{"compound": "rhombohedral Ba1 Ni2 O8 P2", "space_group": "R-3", "method": "DFT (r2SCAN)", "net spin moment [Bohr magnetons per atom]": 0.31}
{"compound": "double perovskite La2ZnIrO6", "method": "vdW-DF-C09", "net spin moment [Bohr magnetons per atom]": 0.09}
{"compound": "tetragonal Co1 Fe2", "space_group": "I4/mmm", "system": "(110) slab, 5.9 Å film", "method": "hybrid DFT (HSE06)", "remark": "doubtful: the cells may be in different spin or electronic states, so their differences needn't come from the stated change", "net spin moment [Bohr magnetons per atom]": 2.62}
{"compound": "cubic Cr1 Rh3", "space_group": "Pm-3m", "method": "r²SCAN+rVV10", "net spin moment [Bohr magnetons per atom]": 0.45}
{"compound": "orthorhombic Nb2 O8 Ti1 V1", "space_group": "Cmmm", "method": "AM05", "net spin moment [Bohr magnetons per atom]": 0.22}
{"compound": "tetragonal Co1 Pt3", "space_group": "I4/mmm", "system": "(100) slab, 3.8 Å film", "method": "BEEF-vdW", "net spin moment [Bohr magnetons per atom]": 0.76}
{"compound": "trigonal Co2 Li9 Mg1 O3", "space_group": "P-3m1", "method": "DFT (PBEsol)", "net spin moment [Bohr magnetons per atom]": 0.21}
{"compound": "trigonal Bi1 Cl6 Cs1 Mn1", "space_group": "P312", "system": "(11-20) slab, 3.4 Å film", "method": "r²SCAN+rVV10", "net spin moment [Bohr magnetons per atom]": 0.56}